Formula & Symmetry & Case & Functional & Remark & E$_{form}$ [eV] \\
\hline
Co$_3$Te$_4$ & R-3m, No. 166 & Vac$_{\mathrm{Co}}^{×}$ center (next to 6 Te), Co-rich case, periodic cell with 28 atoms & rVV10 & - & 1.3 \\
HfTiIr2Co2Zn2 & P-4m2 & neutral Co vacancy, 32-atom cell, from the pure elements & N12 & doubtful: it includes the strain energy of another functional's geometry & 1.8 \\
Y6GeP2Se3 & P-1 & neutral P vacancy, 36-atom cell, from the pure elements & BEEF-vdW & doubtful: it includes the strain energy of another functional's geometry & 4.1 \\
SnPb$_5$S$_5$Te & P3m1, No. 156 & Li$_{\mathrm{i}}^{×}$ center, pure-element reservoirs, 36-atom supercell & DFT (LDA) & doubtful: it includes the strain energy of another functional's geometry & -1.1 \\